DFT results

RPBE//r²SCAN+rVV10 gives the reaction O-SiH2(NHtBu)* → O-SiH2(NH2)* + Me2C=CH2 (alkene elimination; following O-H* + SiH2(NHtBu)2 → O-SiH2(NHtBu)* + tBuNH2; the grafted Si is bonded to one O of the surface) on α-cristobalite SiO2(101) with 4.9 single silanols per nm² (1.63 nm² cell) (remark: not checked against measurements) an activation barrier of 1.83 eV and a reverse barrier (from the adsorbed products) of 1.37 eV. HSE06-D3(BJ)//r²SCAN+rVV10 predicts that the reaction B2H6(g) → BH3* + BH3(g) (dissociative adsorption; one BH3 stays on the Si atom) at the two atoms of one dimer (bare Si and bare Ge) on otherwise H-saturated Si(001)(2×1) (surface cell area 2.36 nm²) (remark: r2SCAN+rVV10 missed its lab check on barriers; a lower path may exist; no saddle was found) has an activation barrier (from the adsorbed state) of 1.15 eV and an overall barrier (largest rise from any state to a later one, desorption included) of 1.15 eV. optB88-vdW//r²SCAN+rVV10 predicts that the reaction Ta(NtBu)(NMe2)3 → TaC10H27N4* (in which the surface's N-Si bond parts; Ta(NtBu)(NMe2)3 = (tert-butylimido)tris(dimethylamido)tantalum) on a-Si₃N₄ with 4.3 NH₂/nm² and 4.3 NH/nm² (1.16 nm² surface unit cell) (remark: r2SCAN+rVV10 missed its lab check on barriers; crowded by its periodic images; its edge-sharing tetrahedra may be unusually reactive; one patch of a glass that a learned potential made; the slab has a lower form) has an activation barrier (from the adsorbed state) of 1.27 eV. r²SCAN+rVV10 gives the reaction H* + H* → H2(g) (recombinative desorption) at two bonded surface atoms (Al-H and N-H) on otherwise bare GaN(10-10) (surface cell area 1.32 nm²) (remark: this method missed its lab check on barriers) an activation barrier of 1.90 eV and a reverse barrier (from the adsorbed products) of 0.44 eV. rev-vdW-DF2//r²SCAN+rVV10 gives the ligand transfer F* + HCl → Cl* + HF, which hands Cl to a top Al atom (originally bonded to 3 O and 3 F) on fluorinated α-Al₂O₃(0001) with 15.3 F/nm² (surface unit cell of 1.37 nm²) (remark: r2SCAN+rVV10 missed its lab check on barriers; a lower path may exist) an activation barrier (from the adsorbed state) of 3.32 eV, a transition-state energy (relative to the separated reactants) of 3.20 eV, a reverse barrier (from the adsorbed products) of 2.20 eV and an overall barrier (largest rise from any state to a later one, desorption included) of 3.32 eV. r²SCAN+rVV10 predicts that the reaction EtSH → C2H5S* + H* (by C-H scission; EtSH = ethanethiol) on bare Ru(0001) surface (1.01 nm² surface unit cell) (remark: this method missed its lab check on barriers; a lower path may exist) has an activation barrier (from the adsorbed state) of 0.57 eV and a transition-state energy (relative to the separated reactants) of -1.37 eV. r²SCAN+rVV10 gives the reaction aniline → C6H6N* + H* (by C-H scission, on the surface's metal atoms) on (110) face of tungsten with a half monolayer of atomic oxygen adsorbed in threefold hollow positions (2×1 periodicity) (1.13 nm² surface unit cell) (remark: this method missed its lab check on barriers) an activation barrier (from the adsorbed state) of 1.06 eV and a transition-state energy (relative to the separated reactants) of -0.30 eV. r²SCAN+rVV10 predicts that the reaction Si2H6(g) + H* → SiH3* + SiH4(g) (exchange with a surface group; the molecule's Si atom gives one of its own H atoms to the leaving group, and takes the surface's) at a surface Si atom on H-terminated Si(001)-(2×1) under +3.0% in-plane strain (surface cell area 2.51 nm²) (remark: not checked against measurements) has an activation barrier (from the adsorbed state) of 1.91 eV, a transition-state energy (relative to the separated reactants) of 1.53 eV, a reverse barrier (from the adsorbed products) of 2.04 eV and an overall barrier (largest rise from any state to a later one, desorption included) of 1.91 eV. optB88-vdW//r²SCAN+rVV10 predicts that the reaction MoCl5 → MoCl4* + Cl* at a full inhibitor layer of acetic acid (bound by AcOH → C2H3O2* + ½ H2; 7.2 per nm²) on bare Pt(111) surface (1.67 nm² surface unit cell) (remark: not checked against measurements; a surface atom is drawn up, over an unknown barrier; an inhibitor lifts off the surface, over an unknown barrier; an unconfirmed saddle; includes a rearrangement of the surface; the adsorbed precursor is ionized, so this holds only at about one per cell; the inhibitors move aside, over an unknown barrier) has an activation barrier (from the adsorbed state) of 2.04 eV. RPBE//r²SCAN+rVV10 gives the reaction SiH4(g) → SiH3* + H* (dissociative adsorption) at the two atoms of one dimer (bare Si and bare Si) on clean Si(001)-2×1, with one Sb atom in the nearest like top site that isn't bonded to the site (2.36 nm² cell) (remark: r2SCAN+rVV10 missed its lab check on barriers) an activation barrier (from the adsorbed state) of 0.28 eV, a transition-state energy (relative to the separated reactants) of 0.34 eV, a reverse barrier of 2.08 eV and an overall barrier (largest rise from any state to a later one) of 0.34 eV. r²SCAN+rVV10 gives the reaction H(g) + SiH2Cl* → SiH2* + HCl(g) (abstraction by a radical) at a surface C atom on otherwise H-covered 4H-SiC(000-1) (a neighbouring C bears H, 0.98 nm² cell) (remark: this method missed its lab check on barriers) an activation barrier (from the adsorbed state) of 0.52 eV, a transition-state energy (relative to the separated reactants) of 0.43 eV, a reverse barrier (from the adsorbed products) of 0.40 eV and an overall barrier (largest rise from any state to a later one, desorption included) of 0.52 eV. PBE0-D3(BJ) on r²SCAN+rVV10 geometries gives the reaction P=O + H2O → P(OH)-OH of one molecule with one P=O bond in PSG with a 1:8 P:Si atomic ratio (modeled as Si₃₂P₄O₇₄) (for the bond with the lowest-energy transition state found) (remark: barely checked against measurements; the glass is a bond-switching model; probably about 0.2 eV too low, to judge by coupled cluster on molecules) an activation barrier (from the molecule's lowest state beside the bond) of 1.32 eV. r²SCAN+rVV10 gives the reaction H2 → H* + H* on wurtzite CoO(0001) with 5.7 bridging OH per nm² (a model of cobalt's native oxide) (1.40 nm² cell) (remark: this method missed its lab check on barriers) an activation barrier (from the adsorbed state) of 0.40 eV and a transition-state energy (relative to the separated reactants) of 0.29 eV. r²SCAN+rVV10 gives the reaction BuCHCH2 → C6H11* + H* (by C-H scission, with the H going to the surface's N; BuCHCH2 = 1-hexene) on TiN(100) (clean surface) (1.16 nm² surface unit cell) (remark: this method missed its lab check on barriers; crowded by its periodic images) an activation barrier (from the adsorbed state) of 1.14 eV. PBE0-D3(BJ) on r²SCAN+rVV10 geometries predicts that the reaction Si-O + HBr → Si-Br + H-O of one molecule with one Si-O bond in OSG network (SiCOH) of composition Si₃₂C₁₆O₄₈H₃₂ whose bridging units are 25% CH₂ (for the bond with the lowest-energy transition state found) (remark: barely checked against measurements; the glass is a bond-switching model; probably about 0.2 eV too low, to judge by coupled cluster on molecules; the attacked bond doesn't fully break) has an activation barrier (from the molecule's lowest state beside the bond) of 1.08 eV. r²SCAN+rVV10 predicts that the reaction aniline → NHPh* + H* (by N-H scission) on bare Co(0001) surface (0.84 nm² surface unit cell) (remark: this method missed its lab check on barriers) has an activation barrier (from the adsorbed state) of 0.90 eV and a transition-state energy (relative to the separated reactants) of -1.19 eV. r²SCAN+rVV10 predicts that the etch step *AlF2 + *F → AlF3(g) (the Al is an adatom, and takes F from the terrace) on NiAl(110) with 4.3 F per nm² on its terrace (0.92 nm² cell) (remark: not checked against measurements; the saddle may be that of another motion) has an activation barrier of 0.05 eV, a reverse barrier (from the adsorbed products) of 0.80 eV and an overall barrier (largest rise from any state to a later one, desorption included) of 2.19 eV. RPBE//r²SCAN+rVV10 gives the etch step NF3(g) → F (on 1 Re) + NF2 (on 1 Re) (NF3 breaking its N-F bond) on bare Re(0001) surface (surface unit cell of 1.05 nm²) (remark: not checked against measurements) an activation barrier (from the adsorbed state) of 0.01 eV, a transition-state energy (relative to the separated reactants) of 0.26 eV, a reverse barrier of 2.48 eV and an overall barrier (largest rise from any state to a later one) of 0.26 eV. RPBE//r²SCAN+rVV10 gives the reaction SiH2* → SiH* + H* (decomposition of an adsorbed fragment; the group's H moves to a surface Ge atom that is two bonds from its site) bridging the two atoms of one dimer (Ge and Ge) on otherwise clean Ge(001)-2×1, strained by −1.5% in its plane (2.48 nm² cell) (remark: r2SCAN+rVV10 missed its lab check on barriers) an activation barrier of 1.25 eV and a reverse barrier of 0.90 eV. RPBE//r²SCAN+rVV10 predicts that the reaction 2 Bi (top layer) → Bi2(g) + a dimer vacancy (desorption of a group V dimer) at the two atoms of one dimer (bare Bi and bare Bi) on clean Si(001)-2×1, strained by +3.0% in its plane, with its top layer of Bi (surface cell area 2.51 nm²) (remark: not checked against measurements; for the first to leave a perfect terrace; its electronic state is in doubt; no saddle was found) has an activation barrier of 3.07 eV. PBE0-D3(BJ) on r²SCAN+rVV10 geometries predicts that the reaction Ti-O + H2O → Ti-OH + H-O of one molecule with one Ti-O bond in vitreous TiSi₂O₆ (for the bond with the lowest-energy transition state found) (remark: barely checked against measurements; a learned potential made the glass; probably about 0.2 eV too low, to judge by coupled cluster on molecules; the search is unsure in glasses with a metal) has an activation barrier (from the molecule's lowest state beside the bond) of 0.52 eV. HSE06-D3(BJ)//r²SCAN+rVV10 predicts that the reaction PH3(g) → PH2* + H* (dissociative adsorption) at the two atoms of one dimer (bare Si and bare Si) on clean Si(001)-(2×1) with a single substitutional Ga in the top layer, at the nearest equivalent site not directly bonded to the reaction site (surface cell area 2.36 nm²) (remark: r2SCAN+rVV10 missed its lab check on barriers; the adsorbed state is at another site) has an activation barrier (from the adsorbed state) of 0.87 eV. rev-vdW-DF2//r²SCAN+rVV10 gives the reaction N-H* + MoOF4 → N-MoOF3* + HF on AlN(0001) with a mixed 3:1 NH₂:NH₃ termination, one group on every top Al atom (1.00 nm² surface unit cell) (remark: r2SCAN+rVV10 missed its lab check on barriers; an unconfirmed saddle; includes a surface proton's move; other bonds change too; the polar slab has an unscreened field; the saddle may be that of another motion) an activation barrier (from the adsorbed state) of 0.62 eV. rev-vdW-DF2//r²SCAN+rVV10 predicts that the ligand transfer Cl* + Al(CH3)3 → CH3* + AlCl(CH3)2, which hands CH3 to a top Hf atom (originally bonded to 4 O and 3 Cl) on m-HfO₂(-111) chlorinated to 9.2 Cl per nm² (surface unit cell of 1.31 nm²) (remark: r2SCAN+rVV10 missed its lab check on barriers; a lower path may exist; includes the strain of a crowded layer) has an activation barrier (from the adsorbed state) of 1.29 eV, a transition-state energy (relative to the separated reactants) of 0.76 eV and an overall barrier (largest rise from any state to a later one, desorption included) of 1.29 eV.